DFT results

Formula; Case; Theory; Remark; Total energy relative to the AbC AcB stacking [meV per unit cell]; van der Waals gap (distance between facing atomic planes) [Å]; ΔV (top vacuum − bottom vacuum) [mV]
SnSSe on HfSe2 with the S plane at the interface (S-Sn-Se upward), midway between AbC AcB and AbC BaC stacking; stacking listed bottom to top, anions in uppercase, layers strained to a common in-plane lattice constant; LDA; "not checked against measurements; rough, as the gap is nearly or fully closed"; 23.38; 2.972; 213.8